{"compound": "N on O's site near the interface of SiO2 on Si3N4", "system": "0.3 Å into the amorphous Si3N4 from interface 2, at a site bonded to 2 Si", "method": "hybrid DFT (HSE06)", "remark": "one site in one model; the glass itself may hold the carrier; this method missed its lab check; includes rebonding", "energy of the vertical +1 → 0 charge transition level measured from the valence band edge of amorphous Si₃N₄ [eV]": 4.31, "E_relax after vertical transition (+1 → 0) [eV]": 3.82, "ΔQ between the relaxed geometries of charge states +1 and 0 [amu^½ Å]": 5.2}